Calculated properties

crystal	symmetry	case	functional	remark	result
C<sub>14</sub>H<sub>12</sub>O<sub>8</sub>S<sub>4</sub>	P-1	-	r2SCAN+D3(BJ)	doubtful	conduction-band effective mass 3.21 mₑ
Cd<sub>3</sub>Au<sub>4</sub>Nb<sub>2</sub>	P-3m1	-	DFT-PBEsol	without LO-TO splitting	top zone-centre optical mode 162 1/cm
Al<sub>4</sub>CuCaGe<sub>2</sub>	R-3m	-	PET-OMat-S (machine-learned potential)	-	Voigt–Reuss–Hill shear modulus 39.36 GPa; isotropic Young's modulus in the Voigt–Reuss–Hill (VRH) scheme 98.16 GPa; second-order elastic constant C<sub>11</sub> 126.7 GPa; second-order elastic constant C<sub>12</sub> 42.72 GPa; second-order elastic constant C<sub>13</sub> 34.20 GPa; second-order elastic constant C<sub>33</sub> 108.9 GPa
Al<sub>2</sub>BN<sub>2</sub>Sb	P3m1	-	BLYP	-	electronic DOS in a window of about ±0.4 eV centered on the Fermi energy 0.116 states/eV per atom
AlGa<sub>2</sub>PAs<sub>2</sub>	Imm2	(010) in-plane biaxial strain of -1%	DFT-PBEsol	-	atomic volume 21.6 Å³ per atom
Mg3Cd3Se2Te4	P3m1	-	DFT-r2SCAN	-	θ<sub>D</sub> from elastic constants 186.0 K
Al<sub>5</sub>NiMn<sub>4</sub>	P4/mmm	-	PET-OMat-S (machine-learned potential)	-	second-order elastic constant C<sub>44</sub> 119.7 GPa; Poisson's ratio (Hill) 0.255; longitudinal wave velocity of the polycrystalline aggregate 6.965 km s⁻¹; isotropic aggregate V<sub>S</sub> 3.994 km s⁻¹; θ<sub>D</sub> from elastic constants 561.7 K
Y<sub>2</sub>HoO<sub>4</sub>I	P4/mmm	-	MACE-MPA-0 (machine-learned potential)	-	atomic volume 18.2 Å³ per atom